DFT results

r2SCAN and HSE06 run on CaGd2O4 (Fd-3m) finished: band center of the strongest IR absorption = 249 1/cm, intensity of the strongest infrared line = 3553 km/mol, sum of IR intensities = 5382 km/mol, maximum polar-mode LO frequency ωLO = 563 1/cm